Calculated properties

formula; symmetry; method; result
CuTaTi; P4/nmm, no. 129; r²SCAN; "shortest Cu–Cu bond length 2.60 angstrom; minimum Ti–Cu interatomic distance 2.66 angstrom; shortest Ta–Ta bond length 2.81 angstrom"
Al4IrLa; Pmma, no. 51; r²SCAN; interband ε_2 averaged over 800–2500 nm 24
Fe2TlLiBr8; C2/m, no. 12; r²SCAN+U+rVV10; magnetic moment 0.0 μ_B/atom
yellow-phase CsSnI3; Pnma; r²SCAN+rVV10; "computed minimum direct energy gap 2.37 eV; computed band gap with SOC 2.15 eV"
Cs3BaPb2Br9; P-3m1; r²SCAN+rVV10; "in-plane (ab) hole effective mass 0.75 m₀; hole effective mass along c 0.62 m₀"
SrEuH2I2; P4mm; r²SCAN+rVV10 shifted to the HSE06 gap; "RI at 589 nm (polarization ⊥ c) 2.07; index of refraction along c at a wavelength of 589 nm 2.06"
Ga3Rh2Y; P6/mmm, no. 191; r²SCAN; "C_abs/V of a small sphere in water (400–700 nm) 21 μm²/μm³; C_abs/V of a small sphere in water (700–1350 nm) 6.9 μm²/μm³"
Cu2Pd9Mg; P4/mmm, no. 123; r²SCAN; "R at λ = 450 nm 62 %; R at λ = 550 nm 66 %; R at λ = 633 nm 68 %; R at λ = 650 nm 69 %"
Ag3PdF7; Cm; r²SCAN; "11 component of the elastic stiffness tensor in Voigt notation 71.4 GPa; 12 component of the elastic stiffness tensor in Voigt notation 43.0 GPa; 13 component of the elastic stiffness tensor in Voigt notation 45.3 GPa; 22 component of the elastic stiffness tensor in Voigt notation 65.5 GPa; 23 component of the elastic stiffness tensor in Voigt notation 44.6 GPa; 33 component of the elastic stiffness tensor in Voigt notation 66.6 GPa"
MoCoSr2O6; C2/m, no. 12; r²SCAN+U; computed minimum direct energy gap 1.94 eV
Y4C2BiS; P-6m2, no. 187; r²SCAN; N(E_F) 0.16 per eV per atom
ScYNa2Te4; P2/m, no. 10; r²SCAN+rVV10; "electron density-of-states effective mass 1.3 m₀; N_c at 300 K 3.8e+19 per cm³; energy difference between the first and second conduction bands 0.01 eV; effective hole mass 0.50 m₀; hole density-of-states effective mass 0.90 m₀; effective DOS N_v (T = 300 K) 2.2e+19 per cm³"
Mg4RbSb2As; P4/mmm, no. 123; r²SCAN+rVV10; "minimum Mg–Sb interatomic distance 2.79 angstrom; minimum Mg–As interatomic distance 2.84 angstrom; minimum Rb–Sb interatomic distance 3.93 angstrom"
GaCu6Pd; P-6m2, no. 187; r²SCAN; "Drude plasma energy ħΩ_p 6.17 eV; r.m.s. Fermi speed 8.12 ×10⁵ m/s; ρ_0λ product 11.0 ×10⁻¹⁶ Ω m²; minimum unscreened plasma frequency 5.88 eV; plasma frequency along the direction where it is highest 6.70 eV; ρ × λ (best axis) 9.94 ×10⁻¹⁶ Ω m²"
Zn5Hf4Y; P4/mmm, no. 123; r²SCAN; "density of states at the Fermi energy including spin-orbit interaction 0.37 per eV per atom; atomization energy per atom with SOC 3.80 eV atom⁻¹"
C13H8ClNO4; Cc, no. 9; HSE; computed energy band gap 3.3 eV
Nb4GaAl; P4/mcc; r²SCAN; "Nb 4d orbital occupancy per atom 4.2; centroid of the occupied Nb 4d PDOS (E_F = 0) -1.88 eV; Ga 4s orbital occupancy per atom 1.0; centroid of the occupied Ga 4s PDOS (E_F = 0) -7.19 eV; Ga 4p orbital occupancy per atom 2.3; centroid of the occupied Ga 4p PDOS (E_F = 0) -2.92 eV"
UInFeS3; Cmcm, no. 63; r²SCAN; formation energy per atom -1.1 eV atom⁻¹
MgPd3Au; C2/c; r²SCAN; "unscreened Drude ħω_p 4.71 eV; minimum unscreened plasma energy over polarizations 3.75 eV; plasmonic quality factor −ε_1/ε_2 at 633 nm 0.38; solar energy absorption of an opaque layer 37 %; luminous transmittance T_lum for a 10 nm thin film 26 %; width of the energy range where the principal components of Re ε differ in sign 0.00 eV"
In3IrLa8; P63mc, no. 186; r²SCAN; "average Bader charge of La 1.00 e; average Bader charge of Ir -2.49 e; average Bader charge of In -1.85 e"
MgPb2Na2O6; C2/m, no. 12; r²SCAN; "effective mass of electrons at an angle of 2° to the crystallographic a axis 0.32 m₀; b-axis electron effective mass 0.33 m₀; effective electron mass at 2° to the ab-plane normal 0.52 m₀"
PuPa3K4Te8; R-3m, no. 166; r²SCAN+rVV10; "Pu 5f orbital occupancy per atom 5.6; centroid of the occupied Pu 5f PDOS (E_F = 0) -0.78 eV; Te 5s orbital occupancy per atom 1.7; centroid of the occupied Te 5s PDOS (E_F = 0) -11.50 eV; Te 5p orbital occupancy per atom 4.6; centroid of the occupied Te 5p PDOS (E_F = 0) -3.13 eV"
GaRu4Sc3; P4/mmm, no. 123; r²SCAN; interband ε_2 averaged over 800–2500 nm 20
TiAuSi; Pnma; r²SCAN; formation energy per atom -0.5 eV atom⁻¹